First-principles data

When MgCdGeCl6 (P42nm) is calculated with r2SCAN+rVV10, the average electron effective mass is 1.00 m0.
We ran r2SCAN on K6Na14MgTl18 (Pm-3) and found that its average electron effective mass is 0.39 m0.
When C11H11F3N2O4S (P-1) is calculated with r2SCAN+rVV10, the average electron effective mass is 24.00 m0.
When Li2AlCrO4 (P2/m) is calculated with r2SCAN+U, the average electron effective mass is 3.70 m0.
We ran r2SCAN+U on Na2FeH2F8 (C2/m) and found that its average electron effective mass is 8.60 m0.
When Tl4Y3BiS8 (R-3m) is calculated with r2SCAN+rVV10, the average electron effective mass is 0.40 m0.
When Li2Cu3(SeO3)2(SeO4)2 (C2/c) is calculated with r2SCAN, the average electron effective mass is 30.00 m0.
When ZnInVF6 (C2) is calculated with r2SCAN+U, the average electron effective mass is 23.00 m0.
When Na2PdS8O26 (P21/c) is calculated with r2SCAN, the average electron effective mass is 45.00 m0.
We ran r2SCAN+rVV10 on Cs2IrCl5F (I4mm) and found that its average electron effective mass is 11.00 m0.
When PrYCu2O4 (P-3m1) is calculated with r2SCAN, the average electron effective mass is 0.76 m0.
We ran r2SCAN+rVV10 on SiP2S6 (R3) and found that its average electron effective mass is 0.50 m0.
When Rb3SbH2 (P-1) is calculated with r2SCAN+rVV10, the average electron effective mass is 0.43 m0.
When Sc2Ti2O5S2 (I4/mmm) is calculated with r2SCAN, the average electron effective mass is 0.96 m0.
When RbKAgSb (P21/m) is calculated with r2SCAN+rVV10, the average electron effective mass is 0.41 m0.
When BaSrSn (Pnma) is calculated with r2SCAN, the average electron effective mass is 0.33 m0.